Simulation summary

Compound; Case; Functional; Remark; Energy of the switched state relative to the initial state, with the dopant sites unchanged [meV per formula unit]; P_sp (half the switching charge along c) [μC/cm2]
polar orthorhombic (Pca21) Hf0.5Zr0.5O2 with Si on 3.12% of the cation sites; stress-free, one quasi-random Zr16Hf15SiO64 cell, uniform polarization reversal with the polar and spacer layers swapping roles; DFT-LDA; not checked against measurements; 1.2; 53.1
polar orthorhombic ZrO2 (space group Pca2_1) with 3.12% of the cations replaced by Sc and 3.12% by Nb; zero external stress, one special quasi-random Zr30ScNbO64 cell, domain-wall-free switching with interchange of the spacer and polar layers; r2SCAN meta-GGA; not checked against measurements; -0.3; 51.6
polar orthorhombic (Pca21) Hf0.5Zr0.5O2 with Y on 3.12% of the cation sites, Ga on 3.12% of the cation sites and compensating vacancies on 1.56% of the O sites; stress-free, one quasi-random Hf15Zr15YGaO63 cell, uniform polarization reversal with the polar and spacer layers swapping roles; r2SCAN+rVV10; not checked against measurements; 13.1; 48.1
polar Pca2₁ HfO2 containing Ca on 3.12% of cation sites together with compensating O-site vacancies on 1.56% of O sites; film orientation (001), biaxial strain +3%, one Hf31CaO63 SQS, switching path: uniform, polar ↔ spacer layer swap; DFT-LDA; not checked against measurements; 9.3; 43.2